Simulation summary

1. amorphous In$_{2}$O$_{3}$, In atom (bonded to 5 O at 2.08 to 2.23 Å) (the lower in coupling of 2 such), defect-free quenched configuration #4: HSE06 on r²SCAN geometries (remark: such values missed their lab check, which had only other elements; a learned potential made the glass; the sign means little, as η is near 1) indium-115 quadrupolar coupling C_Q -98 MHz
2. divanadium nitride (V$_{2}$N) [No. 162], neutral missing vanadium atom, referenced to elemental V: r²SCAN+rVV10 on rescaled r²SCAN geometries (remark: not checked against measurements) ΔE$_{f}$ 2.87 eV
3. bare (110) face of NiAl, O atom (bonded to O, and to Al and Ni of the surface; one of 2 alike) of intact adsorbed O3, surface coverage 1.08 nm⁻²: r²SCAN ΔSCF on r²SCAN+rVV10 geometries (remark: not checked against measurements; at best metastable, as a reacted form is lower) O 1s binding energy shift relative to O bonded to O in gas-phase O$_{3}$, after adding the work function of the adsorbate-free surface -5.47 eV, ΔBE_initial(O 1s) vs O bonded to O in gas-phase O$_{3}$ (adsorbate-free surface WF added) -1.05 eV, final-state contribution to the O 1s core-level shift relative to O bonded to O in gas-phase O$_{3}$ after adding the work function of the adsorbate-free surface -4.42 eV
4. the reaction SiH3Cl* → SiH2Cl* + H* on Si-terminated TiSi(210) (axes b < c < a): harmonic transition-state theory on rev-vdW-DF2 (remark: this method missed its lab check on barriers) log10 k$_{fwd}$ (s⁻¹) at 200 °C 12.5, log10 k$_{fwd}$ (s⁻¹) at 300 °C 12.7, log10 k$_{fwd}$ (s⁻¹) at 400 °C 12.8, log10 of the reverse rate coefficient in s⁻¹ per surface site at 300 °C, for unit coverages of the reacting species 12.1, log10 γ at 300 °C, γ = reaction probability per gas-surface collision 0.0
5. ScCp3 adsorbed on Al/Sc-terminated Al3Sc(111): RPBE//rev-vdW-DF2 (remark: the same calculation in rev-vdW-DF2 missed its lab check) E$_{ads}$ (negative if bound) -0.22 eV, formation energy w.r.t. Sc(s) + CH$_{4}$(g) + H$_{2}$(g) 16.85 eV
6. aminated (001) monoclinic HfO$_{2}$ covered by 3.8 bridging NH$_{2}$ and 3.8 bridging OH per square nanometre, etch step *Hf + *NH2 + HF(g) → *Hf-F + NH3(g) (HF turning NH2 into NH3), 1.06 nm² surface cell: ωB97M-V//r²SCAN+rVV10 (remark: not checked against measurements; a better way to the gas may need less; no saddle was found; the barrier from the intact adsorbed state is unknown; the surface is metastable, as it has a lower form) overall energy barrier, desorption included (largest energy rise from any state to any later state) 1.26 eV
7. XeF$_{2}$ adsorbed on bare θ-TaN(0001), ending in Ta, coverage 1.12 per nm², reacted: split into Xe (on Ta) and 2 × F (on Ta), 2 Xe-F bonds opened: vdW-DF2 (remark: the same calculation in r2SCAN+rVV10 missed its lab check; the surface is metastable, as it has a lower form) adsorption energy with surface reaction, referenced to the gas-phase molecule (exothermic negative) -8.46 eV
8. a-InGaZnO (In:Ga:Zn = 1:3:6), Zn atom (bonded to 5 O; 3.40 Å from the defect) at interstitial H (charge -1; as H on metal; nearest metals Zn at 1.6 Å, Zn at 1.7 Å, Ga at 2.3 Å, Zn at 2.9 Å and Zn at 3.0 Å): DFT (r2SCAN) (remark: such values missed their lab check; a learned potential made the glass; usually not the lowest form at this charge) C_Q(⁶⁷Zn) 8.1 MHz, EFG asymmetry parameter η 0.54